Computed values

amorphous titanium lead niobium oxide (Pb/(Ti+Pb+Nb) = 0.19, Nb/(Ti+Pb+Nb) = 0.16) was studied in r2SCAN+rVV10 (remark: a learned potential made the glass), where its average BEC of Nb equals 6.04 e, its average BEC of O equals -2.66 e, its average BEC of Pb equals 3.46 e and its average BEC of Ti equals 5.22 e.